DFT results

## surface reaction TaNI4(ads) + H(ads) → TaNI3(ads) + HI(ads) on N-terminated ε-TaN(10-11)
rev-vdW-DF2 results
remark: this method missed its lab check; only an estimate, as no saddle converged
reaction barrier referenced to the separately adsorbed reactants: 2.48 eV

## reaction Mo((CH3)3CN)2Cl2* + Si* → Mo((CH3)3CN)2Cl* + SiCl* on Mo(110)
rev-vdW-DF2 results
remark: this method missed its lab check
reaction barrier referenced to the separately adsorbed reactants: 1.08 eV

## H-transfer step HCOOH(ad) + hfac(ad) → HCOO(ad) + hfacH(ad) on the (211) facet of Rh, Hhfac: hexafluoroacetylacetone (enol), hfac: hexafluoroacetylacetonate
RPBE//rev-vdW-DF2 results
remark: the top lies below the separated reactants or products
reaction barrier referenced to the separately adsorbed reactants: -0.21 eV

## reaction Ru(CH2CHCHCH2)(PhEt)* + O* → Ru(CH2CHCHCH2)* + cyclo[C(CH2CH3)(O)CHCHCHCHCH]* on Ru(0001), PhEt: ethylbenzene
optB88-vdW//rev-vdW-DF2 results
remark: the same calculation in rev-vdW-DF2 missed its lab check; the path may rise further; only an estimate, as no saddle converged
reaction barrier referenced to the separately adsorbed reactants: 1.69 eV

## the reaction Ir(CH2CHCH2)(CO)3* + O* → Ir(CH2CCH2)(CO)3* + OH* on Ir(111)
optB88-vdW//rev-vdW-DF2 results
remark: the same calculation in rev-vdW-DF2 missed its lab check; a bond is so stretched that an adsorbate may be little more than its pieces; a ligand is bound by another atom than usual; the barrier may be far too high, as the path may not begin at the reactant's lowest pose
reaction barrier referenced to the separately adsorbed reactants: 1.52 eV

## the reaction MoI4* + SiCl3* → MoI3* + SiCl3I* on Si-terminated tetragonal MoSi2(112)
optB88-vdW//rev-vdW-DF2 results
remark: the same calculation in rev-vdW-DF2 missed its lab check; the surface itself rearranges; only an estimate, as no saddle converged
reaction barrier referenced to the separately adsorbed reactants: 1.09 eV

## step in which adsorbed CH3C(N)NC(CH2)CHO and adsorbed O react to give adsorbed CH3C(N)NC(CH2)CO and adsorbed OH on Cu(111)
optB88-vdW//rev-vdW-DF2 results
remark: the same calculation in rev-vdW-DF2 missed its lab check
reaction barrier referenced to the separately adsorbed reactants: 0.94 eV

## reaction PtF6* + Si* → PtF5* + SiF* on Si-terminated PtSi(011) (axes b < a < c)
rev-vdW-DF2 results
remark: this method missed its lab check; the surface itself rearranges; DFT didn't follow the whole path
reaction barrier referenced to the separately adsorbed reactants: 0.74 eV

## conversion of Al(N(CH3)2)3* and TiF4* to Al(N(CH3)2)3F* and TiF3* on aluminum-terminated γ-TiAl(110)
rev-vdW-DF2 results
remark: this method missed its lab check
reaction barrier referenced to the separately adsorbed reactants: 1.23 eV

## *Si2H6 + *Cl → *SiH3SiH2 + *HCl on the mixed Ni/Si-terminated NiSi(111) surface
rev-vdW-DF2 results
remark: this method missed its lab check
reaction barrier referenced to the separately adsorbed reactants: 1.23 eV

## the reaction MoO2Cl2* + Si* → MoO2Cl* + SiCl* on Si-terminated Mo3Si(110)
optB88-vdW//rev-vdW-DF2 results
remark: the same calculation in rev-vdW-DF2 missed its lab check; the barrier may be too low, as DFT didn't follow the whole path
reaction barrier referenced to the separately adsorbed reactants: 0.82 eV

## reaction TiCpCl3* + H* → TiCl3* + CpH* on Si-terminated C49-TiSi2(021) (axes a < c < b)
optB88-vdW//rev-vdW-DF2 results
remark: the same calculation in rev-vdW-DF2 missed its lab check; only an estimate, as no saddle converged
reaction barrier referenced to the separately adsorbed reactants: 1.41 eV

## SiF(ads) + H(ads) → HF(ads) + Si(ads) on Si-terminated NiSi2(111)
optB88-vdW//rev-vdW-DF2 results
remark: the same calculation in rev-vdW-DF2 missed its lab check
reaction barrier referenced to the separately adsorbed reactants: 1.80 eV

## Langmuir–Hinshelwood step WCl6* + AlH2* → WCl5* + AlH2Cl* on W(110)
rev-vdW-DF2 results
remark: this method missed its lab check; only an estimate, as no saddle converged
reaction barrier referenced to the separately adsorbed reactants: 0.36 eV

## the reaction H2O* + Cl* → HCl* + OH* on Si-terminated TaSi2(10-12)
optB88-vdW//rev-vdW-DF2 results
remark: the same calculation in rev-vdW-DF2 missed its lab check
reaction barrier referenced to the separately adsorbed reactants: 0.50 eV

## Ti(N(CH3)2)2Cl2* + AlCl3* → Ti(N(CH3)2)2Cl* + AlCl4* on the Al-terminated Al3Ti(110) surface
RPBE//rev-vdW-DF2 results
remark: further bonds break past the saddle
reaction barrier referenced to the separately adsorbed reactants: 0.80 eV